With transition-state theory on HSE06-D3(BJ)//r²SCAN+rVV10, we obtain for the reaction Ru(tmm)(CO)3 → Ru(tmm)(CO)2* + CO (Ru(tmm)(CO)3 = tricarbonyl(trimethylenemethane)ruthenium) at a full inhibitor layer of 2,2,6,6-tetramethyl-3,5-heptanedione (enol) (bound by Hthd + NH2* → C11H19O2* + NH3; 1.7 per nm²), less one molecule per cell, on amorphous Si3N4 with 4.3 NH2 and 4.3 NH per 100 Å² of surface (1.16 nm² cell, gas at 10 Pa) (remark: not checked against measurements; its edge-sharing tetrahedra may be unusually reactive; one patch of a glass that a learned potential made; the reference layer relaxed to a lower form; the slab has a lower form; with estimated vibrations) a lg(r_net / s⁻¹) per site, competing pathways excluded, T = 150 °C of -13.4, a lg(r_net / s⁻¹) per site, competing pathways excluded, T = 250 °C of -10.9 and a lg(r_net / s⁻¹) per site, competing pathways excluded, T = 350 °C of -9.1.
With transition-state theory on rev-vdW-DF2//r²SCAN+rVV10, we obtain for the reaction HfCp(NMe2)3 → Hf(C5H5)(NMe2)2* + NMe2* (HfCp(NMe2)3 = (cyclopentadienyl)tris(dimethylamido)hafnium) at a full inhibitor layer of trimethoxy(propyl)silane (bound by Si(nPr)(OMe)3 → SiC5H13O2* + CH2O* + ½ H2; 2.0 per nm²) on clean tungsten (110) surface (1.48 nm² cell, gas at 10 Pa) (remark: not checked against measurements; from a constrained structure, not a true saddle; the final products' energy is unknown; the inhibitors move aside, over an unknown barrier; with estimated vibrations) a lg(r_net / s⁻¹) per site, competing pathways excluded, T = 150 °C of -46.9, a lg(r_net / s⁻¹) per site, competing pathways excluded, T = 250 °C of -39.3 and a lg(r_net / s⁻¹) per site, competing pathways excluded, T = 350 °C of -34.1.
With transition-state theory on rev-vdW-DF2//r²SCAN+rVV10, we obtain for the reaction Ru(EtCp)2 → Ru(EtCp)* + EtCp* (Ru(EtCp)2 = bis(ethylcyclopentadienyl)ruthenium) on amorphous HfO2 with 6.7 OH per nm² (1.19 nm² cell, gas at 10 Pa) (remark: this method missed its lab check on sticking probabilities; crowded by its periodic images; one patch of a glass that a learned potential made; the product can fall back, so it assumes a further step that takes 1 s; the saddle may be that of another motion; with estimated vibrations) a lg(r_net / s⁻¹) per site, competing pathways excluded, T = 150 °C of -37.6, a lg(r_net / s⁻¹) per site, competing pathways excluded, T = 250 °C of -33.3, a lg(r_net / s⁻¹) per site, competing pathways excluded, T = 350 °C of -30.3 and a lg(r_net / s⁻¹) per site, competing pathways excluded, T = 450 °C of -28.2.
With transition-state theory on HSE06-D3(BJ)//r²SCAN+rVV10, we obtain for the reaction O-H* + MoCl5 → O-MoCl4* + HCl at a full inhibitor layer of 1,2,4-triazole (bound by triazole + OH* → C2H2N3* + H2O; 3.4 per nm²) on OH-terminated amorphous SiO2 (4.1 OH nm⁻²) (1.45 nm² cell, gas at 10 Pa) (remark: not checked against measurements; one patch of a glass that a learned potential made; the slab has a lower form; with estimated vibrations) a lg(r_net / s⁻¹) per site, competing pathways excluded, T = 250 °C of -22.6, a lg(r_net / s⁻¹) per site, competing pathways excluded, T = 400 °C of -17.6 and a lg(r_net / s⁻¹) per site, competing pathways excluded, T = 550 °C of -14.5.
Calculations on the reaction CH3S* + H2 → MeSH + H* at a full inhibitor layer of methanethiol (bound by MeSH → CH3S* + ½ H2; 6.1 per nm²) on clean copper (111) surface (1.48 nm² cell, gas at 10 Pa) with transition-state theory on optB88-vdW//r²SCAN+rVV10 (remark: r2SCAN+rVV10 missed its lab check on layers' densities and losses; a higher saddle may lie on the way) yield a lg(r_net / s⁻¹) per site, competing pathways excluded, T = 150 °C of -8.9, a lg(r_net / s⁻¹) per site, competing pathways excluded, T = 250 °C of -6.7, a lg(r_net / s⁻¹) per site, competing pathways excluded, T = 350 °C of -5.2 and a lg(r_net / s⁻¹) per site, competing pathways excluded, T = 450 °C of -4.1.
With transition-state theory on HSE06-D3(BJ)//r²SCAN+rVV10, we obtain for the reaction O-H* + AlMe2(OiPr) → O-AlMe(OiPr)* + CH4 (AlMe2(OiPr) = isopropoxodimethylaluminium) at a full inhibitor layer of bis(dimethylamino)dimethylsilane (bound by SiMe2(NMe2)2 + H* → SiC4H12N* + C2H7N; 1.8 per nm²) on OH-terminated amorphous Al2O3 (7.2 OH nm⁻²) (1.11 nm² cell, gas at 10 Pa) (remark: not checked against measurements; one patch of a glass that a learned potential made; the slab has a lower form; with estimated vibrations) a lg(r_net / s⁻¹) per site, competing pathways excluded, T = 150 °C of 0.9, a lg(r_net / s⁻¹) per site, competing pathways excluded, T = 250 °C of 3.1 and a lg(r_net / s⁻¹) per site, competing pathways excluded, T = 350 °C of 3.0.
With transition-state theory on rev-vdW-DF2//r²SCAN+rVV10, we obtain for the reaction Ru(chd)(CO)3 → Ru(chd)(CO)2* + CO* (Ru(chd)(CO)3 = tricarbonyl(1,3-cyclohexadiene)ruthenium) at a full inhibitor layer of acetic acid (bound by AcOH → C2H3O2* + ½ H2; 5.6 per nm²) on bare TiN(100) surface (1.78 nm² cell, gas at 10 Pa) (remark: not checked against measurements; from a constrained structure, not a true saddle; its electronic state is in doubt; the final products' energy is unknown; with estimated vibrations) a lg(r_net / s⁻¹) per site, competing pathways excluded, T = 150 °C of -44.9, a lg(r_net / s⁻¹) per site, competing pathways excluded, T = 250 °C of -36.9 and a lg(r_net / s⁻¹) per site, competing pathways excluded, T = 350 °C of -31.4.
With transition-state theory on r²SCAN+rVV10, we obtain for the reaction C4H12NOSi* + H2 → C4H13NOSi + H* at a full inhibitor layer of bis(dimethylamino)dimethylsilane (bound by SiMe2(NMe2)2 + H* → SiC4H12N* + C2H7N; 2.0 per nm²) on OH-terminated amorphous TiO2 (4.1 OH nm⁻²) (1.46 nm² cell, gas at 10 Pa) (remark: this method missed its lab check on layers' densities and losses; one patch of a glass that a learned potential made; the loss may only thin the layer) a lg(r_net / s⁻¹) per site, competing pathways excluded, T = 150 °C of -21.5, a lg(r_net / s⁻¹) per site, competing pathways excluded, T = 250 °C of -15.6, a lg(r_net / s⁻¹) per site, competing pathways excluded, T = 350 °C of -11.7 and a lg(r_net / s⁻¹) per site, competing pathways excluded, T = 450 °C of -9.1.